missing O atom near the interface of a SiO2 film on Si(110), 2-coordinated site (all Si) in amorphous SiO2, 0.6 Å away from interface 2 by HSE06 hybrid DFT (remark: one site in one model) -> net spin moment, q = 0 0.00 μ_B, smallest Si-Si interatomic distance across the vacant site (charge state 0) 2.42 angstrom
rock-salt ZrN [Fm-3m], He migration by the interstitial mechanism, path: the lowest for long-range travel by GGA-PBEsol (remark: not checked against measurements) -> E_m 1.05 eV, ΔV_m (> 0 if the migration barrier rises under compression) 2.5 Å3, biaxial strain sensitivity of the activation energy for migration, (001) plane, tension positive, signed minimum over orientations -210 meV/%, maximum ∂E_m/∂ε_biax over orientations, (001) plane, tensile strain positive 5 meV/%, min. dE_m/dε over orientations (uniaxial stress ∥ [100], tensile ε > 0) -88 meV/%, max. dE_m/dε over orientations (uniaxial stress ∥ [100], tensile ε > 0) 92 meV/%
amorphous InGaZnO_x (In/Ga/Zn molar ratio 1/3/2), O vacancy holding one H (charge 0; as H on metal; the missing O was bonded to 2 Ga and 1 Zn; nearest metals Ga at 1.6 Å, Ga at 1.9 Å, Zn at 2.2 Å, Ga at 3.2 Å and Ga at 3.3 Å) by HSE06 hybrid DFT (remark: not checked against measurements; a learned potential made the glass) -> energy measured from the midpoint of the two neighbouring charge states' energies (never thermodynamically stable if positive) 0.71 eV
the reaction Mo(C6H6)(CO)* → Mo(CO)* + C6H6* on Mo(110) precovered with 8.0 O per nm², 1.12 nm² cell by r²SCAN+rVV10//rev-vdW-DF2 (remark: the same calculation in rev-vdW-DF2 missed its lab check on clean surfaces' barriers; the barrier may be too high, as the path starts above the reactants' lowest state; the layer rearranges into a higher form than its reference, and a lower one may exist; only an estimate, as no saddle converged; it binds differently on the clean surface) -> transition-state destabilisation relative to the clean surface, both energies referenced to the gas (positive = less stable) 2.86 eV